We ran r2SCAN+rVV10 on CdAlGeAs$_{3}$ [#5] and found that its energy of formation is -0.28 eV per atom.

When HfRu5Cu2 [Pbcm] is calculated with r²SCAN, the energy of formation is -0.12 eV per atom.

When Ca2Mg3CdNiS7 [R3m] is calculated with r²SCAN, the energy above competing phases is 71 meV/atom.

We ran r2SCAN+rVV10 on FrNdHgPoTe$_{2}$ [#63] and found that its energy of formation is -1.12 eV per atom.

When ErH6B [Pmmn, No. 59] is calculated with r2SCAN+rVV10, the energy of formation is -0.44 eV per atom.

We ran r²SCAN on Y2Pt3Si [Pmc21] (no spin) and found that its volume is 18.9 Å³ per atom.

We ran HSE on Ba$_{2}$Zn$_{11}$Mn$_{2}$As$_{2}$Te$_{6}$Se$_{6}$ [#115] and found that its calculated band gap is 1.34 eV.

We ran r²SCAN on MgMo2O4 [I-4m2] and found that its bulk modulus is 160 GPa.

When Co$_{6}$Si$_{2}$B [#189] is calculated with r²SCAN, the energy of formation is -0.24 eV per atom.

We ran r²SCAN on Mg3ScAlN4 [C2/c] and found that its calculated band gap is 2.44 eV.

We ran r2SCAN+U on brownmillerite Sr$_{2}$Co$_{2}$O$_{5}$ [#62] and found that its bulk modulus is 118 GPa.

When BeGeW2Te6 [Cm] is calculated with r2SCAN+rVV10, the energy of formation is 0.05 eV per atom.

We ran HSE06 fit to orders, Monte Carlo on half-Heusler LiMnAs (remark: classical, and 169 K with the quantum factor) and found that its Néel temperature by the fit to orders in HSE06 is 120 K. In experiments on LiMnAs (P4/nmm), the Néel temperature is 374 K.

We ran r2SCAN+rVV10 on RuPoBr6 [Cm] (remark: the magnetic order is undecided) and found that its largest atomic moment is 0.95 μB, its magnetisation is 0.05 T and its lead of parallel spins over the best other order is 0.0 meV per magnetic atom.

When a MgZr$_{3}$O$_{4}$N$_{2}$(110) slab [#1] is calculated with r²SCAN, the surface energy is 1.49 J/m².

When CrP$_{2}$O$_{7}$ [#4] is calculated with r2SCAN+U, the shear modulus is 46 GPa and the Young's modulus is 112 GPa.

When Ta15MnC16 [Im-3m] (u: 5.8, double counting: fixed, bands: pbesol, kelvin: 600) is calculated with PBEsol+DMFT at 600 K with U = 5.8 eV and a fixed double counting, paramagnetic, the paramagnet's gap by DMFT is 0.0 eV, the paramagnet's largest lasting local moment along one axis by DMFT is 2.87 μB and the largest instantaneous local moment along one axis by DMFT is 3.25 μB.

We ran r2SCAN+rVV10 on a NaCuTe(111) slab [#129] and found that its surface energy is 0.38 J/m².

When Ti$_{2}$Ni$_{4}$P$_{3}$ [#6] is calculated with r2SCAN+rVV10, the volume is 11.9 Å³ per atom.

When Ge3N4 [Fddd] is calculated with r²SCAN, the density is 4.54 g/cm³, the energy above competing phases is 185 meV/atom and the cohesive energy is 4.38 eV/atom. Experimentally, Ge3N4 (phase not stated) has a density of 5.2 g/cm³.

When CuNiRu2O6 [R3] is calculated with r2SCAN+U, the density is 6.85 g/cm³, the energy above competing phases is 113 meV/atom and the states at Fermi level is 0.37 per eV per atom.

When Co$_{3}$ZnGa$_{3}$ [#107] is calculated with r²SCAN (remark: the magnetic order is undecided), the net moment is 0.00 μB per atom.

We ran r²SCAN on Sc$_{8}$CrCo$_{15}$ [#166] and found that its net moment is 0.81 μB per atom.

We ran r²SCAN on Fe$_{5}$Al$_{8}$ [#123] and found that its energy of formation is -0.15 eV per atom.

When Ba2V4As3Te [P4/mmm] is calculated with r²SCAN, the net moment is 0.00 μB per atom.

When LaCoO3 [C2/c] is calculated with HSE, the net moment is 0.40 μB per atom. Measurements on LaCoO3 (perovskite, pseudocubic) find a saturation moment per atom of 0.7 μB (10 K, per Co, at 25 kOe in plane; epitaxial film, tensile-strained on SrTiO3/Si(100), SQUID magnetometry).

When a V$_{9}$InSn$_{2}$(11$\bar{2}$2) slab [#165] is calculated with GGA-PBEsol, the surface energy is 2.16 J/m².

We ran r2SCAN+rVV10 on Sc$_{2}$Si$_{2}$N$_{4}$Se [#14] and found that its energy of formation is -1.57 eV per atom.

We ran r2SCAN+rVV10 on Ru$_{2}$O$_{5}$ [#12] and found that its net moment is 0.28 μB per atom.

We ran r²SCAN on Mn$_{3}$GeP$_{4}$ [#8] and found that its net moment is 0.00 μB per atom.

When Cu$_{4}$TaO$_{4}$ [#3] is calculated with r²SCAN, the density is 7.17 g/cm³, the energy above competing phases is 51 meV/atom, the cohesive energy is 5.29 eV/atom and the states at Fermi level is 0.03 per eV per atom.

When Nd2Tb4O8(O2) [P-1] is calculated with r²SCAN, the volume is 14.2 Å³ per atom.